Computed values

- hydrogen-passivated (2×1) reconstruction of the silicon (001) surface, outside the reaction site, reaction Ge2H6(g) → GeH3* + GeH3* (dissociative adsorption; GeH3 goes to the Ge atom and GeH3 to the Si atom) at neighbouring atoms of two dimers in one row (bare Si and bare Ge), slab model with a 2.36 nm² lateral cell: transition-state theory on HSE06-D3(BJ)//r2SCAN+rVV10 (remark: r2SCAN+rVV10 missed its lab check on barriers) log10 of the rate coefficient in s⁻¹ for crossing the barrier out of the adsorbed state at 800 °C 9.5, log10 of the rate coefficient in s⁻¹ for crossing the barrier out of the adsorbed state at 1000 °C 9.9
- otherwise H-terminated Si(001)-(2×1) with rebonded SB steps, reaction SiHCl3(g) → SiHCl2* + Cl* (dissociative adsorption) at two neighbouring rebonded atoms at a step's foot (bare Si and bare Si), slab model with a 4.73 nm² lateral cell: transition-state theory on r2SCAN+rVV10 (remark: this method missed its lab check on barriers; a barrierless path may exist; a lower path may exist) log10 of the rate coefficient in s⁻¹ for crossing the barrier out of the adsorbed state at 800 °C 10.8, log10 of the rate coefficient in s⁻¹ for crossing the barrier out of the adsorbed state at 1000 °C 11.1
- α-cristobalite SiO2(101) with 4.9 single silanols per nm², reaction O-H* + SiH4 → O-SiH3* + H2 (first ligand exchange), 1.63 nm² cell: transition-state theory on ωB97M-V//r2SCAN+rVV10 with a CCSD(T) cluster correction (remark: r2SCAN+rVV10 missed its lab check on barriers) log10 of the rate coefficient in s⁻¹ for crossing the barrier out of the adsorbed state at 300 °C -4.3, log10 of the rate coefficient in s⁻¹ for crossing the barrier out of the adsorbed state at 400 °C -2.1